Computed values

With DFT (r2SCAN), we obtain for the (10-11) surface of Cs9Pd5C5 [R-3] a γ_surf of 0.34 J/m². With DFT (r2SCAN), we obtain for cubic HfN2(100) surface [Pa-3] a γ_surf of 1.32 J/m². With DFT (r2SCAN), we obtain for cubic HfNi4Zn(110) surface [F-43m] (no spin) a γ_surf of 2.30 J/m². With DFT (r2SCAN), we obtain for rhombohedral Ca2NBr(0001) surface [R-3m] a γ_surf of 0.54 J/m². Calculations on monoclinic Pb3CdRu4O14(110) surface [C2] with DFT (r2SCAN) yield a γ_surf of 0.90 J/m². With DFT (r2SCAN), we obtain for tetragonal Li6Cu4Zn4BeSi5S20(121) surface [I-4] a γ_surf of 0.54 J/m². With DFT (r2SCAN), we obtain for tetragonal CuInSi2P4(001) surface [I-4] (remark: may be polar) a γ_surf of 1.13 J/m². With DFT (r2SCAN), we obtain for orthorhombic CoAl6(100) surface [Cmcm] (no spin) a γ_surf of 1.08 J/m².